Calculated properties

compound & symmetry & case & functional & remark & result \\
\hline
Ni1 S6 Ta2 & - & ultrathin sheet & SOGGA & doubtful & density of states within about 0.4 eV of the Fermi level 0.182 states/eV per atom \\
Pt2 Y3 Zn9 & No. 12 & V_Zn^{×} defect (9-fold site), supercell of 28 atoms & DFT-PBEsol & doubtful: it relaxed to a cell whose proportions differ from the given one's by over 8% & density of states within about 0.4 eV of the Fermi level 0.510 states/eV per atom \\
B2 Fe3 U1 & No. 191 & V_B^{×} defect, supercell of 36 atoms & DFT-PBEsol & - & mean outward shift of the defect site's first shell of neighbours 0.005 Å; largest shift of a host atom 0.062 Å \\
vanadium(II) oxide (VO) & No. 129 & H_i^{×} defect, in the oxygen-rich limit, using a cell of 32 atoms & r2SCAN+D3(BJ)-ATM & doubtful: the cells may differ in a second way, such as a distortion that only some of them made, so their differences needn't come from the stated change & defect formation energy 0.0 eV \\
Fe1 Ga2 Ir4 Zn1 & No. 123 & Fe_Ir^{×} defect, supercell of 32 atoms & optPBE-vdW & - & density of states within about 0.4 eV of the Fermi level 0.430 states/eV per atom; spin polarisation near the Fermi level -18.21 %; net spin moment of the cell 17.82 μB; largest spin moment on one atom 3.079 μB \\
Sr3Mg2Al4 & C2/m & (010) surface, 4.8 Å film & DFT-PBEsol & - & density of states within about 0.2 eV of the Fermi level 0.580 states/eV per atom \\
As1 B2 Ge2 P1 Si2 & No. 81 & - & DFT-PBEsol & - & energy of formation 0.0 eV per atom \\
Cd1 S1 Se2 Zn2 & No. 119 & - & r2SCAN+D4 & - & hole mass (harmonic mean over directions) 0.310 m_e \\
Cu2 La1 P2 & No. 139 & (101) surface plane, 11.0 Å slab & SevenNet-l3i5 (machine-learned potential) & - & surface energy 0.9 J/m² \\
MgHg2Te3 & Cc & (010) surface, 6.9 Å film & HISS & doubtful: it includes the strain energy of another functional's geometry & surface energy 0.3 J/m² \\
Ir1 K1 S2 & - & slab cut parallel to the (11-20) plane, ca. 11 Å thick, in the ordered crystal's own setting & optPBE-vdW & - & calculated smallest direct gap 0.464 eV \\
Br1 Cl1 Pb1 & No. 62 & (110) surface plane, 7.8 Å slab & SOGGA & - & ionization potential 6.7 eV \\